{"formula": "ScAl3(110) [Pm-3m]/Rb2O(110) [Fm-3m], fit 3", "xc": "r²SCAN+rVV10 with HSE06 band edges", "remark": "this method failed a lab check: a barrier's change between two metals on one substrate", "Schottky barrier to the conduction band [eV]": 0.572, "Schottky barrier to the valence band [eV]": 2.17}
{"formula": "PtF4(100) [Fdd2] on MoS2(0001) [P6_3/mmc]", "xc": "r²SCAN+rVV10", "ideal work of separation [J m⁻²]": 0.530, "shortest film–substrate distance [Å]": 2.72, "interfacial dipole energy [eV]": 3.88}
{"formula": "BaTiO3(100) [Amm2] on MoS2(0001) [P6_3/mmc]", "xc": "r²SCAN+rVV10", "ideal work of separation [J m⁻²]": 0.640, "shortest film–substrate distance [Å]": 3.42}
{"formula": "GaAs/InGaP (In content 37.5%) heterojunction on In0.375Ga0.625P(001)", "xc": "HSE06 + spin-orbit coupling", "band offset CBM(In0.375Ga0.625P) − CBM(GaAs) [eV]": 0.198, "band offset VBM(GaAs) − VBM(In0.375Ga0.625P) [eV]": 0.505, "calculated bandgap of GaAs [eV]": 1.36, "calculated bandgap of In0.375Ga0.625P [eV]": 2.06}
{"formula": "2D heterostructure PtSeS/MoSe2", "xc": "r²SCAN+rVV10", "areal binding energy [meV/Å^2]": 16.3, "interface spacing [Å]": 3.39, "interface dipole potential step [eV]": 0.160}
{"formula": "Mg1 S2 Zn1", "sg": "#33", "xc": "r²SCAN", "atomic volume [Å^3/atom]": 21}
{"formula": "SrO2(001) [I4/mmm] on SiO2(001) [P4_12_12]", "xc": "r²SCAN+rVV10", "shortest film–substrate distance [Å]": 1.75, "interfacial dipole energy [eV]": -3.68}
{"formula": "Hf(0001) [P6_3/mmc] on MoS2(0001) [R3m]", "xc": "r²SCAN+rVV10", "remark": "this method failed a lab check: work of separation", "ideal work of separation [J m⁻²]": 2.83}
{"formula": "Cu3 O5 Sr2", "sg": "#65", "xc": "r²SCAN+rVV10", "weight gain in the first step of magnesium uptake [%]": 5.5}
{"formula": "Pnma BaCl2(100) on P42/mnm SnO2(100)", "xc": "r²SCAN+rVV10 with HSE06 band edges", "band offset VBM(BaCl2) − VBM(SnO2) [eV]": 0.267, "band offset CBM(BaCl2) − CBM(SnO2) [eV]": 3.67}
{"formula": "TaMoN(001) [P4/nmm] on CdS(100) [F-43m]", "xc": "r²SCAN+rVV10", "shortest film–substrate distance [Å]": 2.43, "interfacial dipole energy [eV]": -0.950}
{"formula": "monolayer α-In2Se3 (tetrahedral In down) on Ir(111)", "xc": "r²SCAN+rVV10", "unrelaxed work of separation W_sep [J m⁻²]": 0.966, "interfacial separation d_int [Å]": 2.39, "work function Φ of the contact [eV]": 5.64, "vacuum level change (sheet-covered minus bare surface) [eV]": 0.328}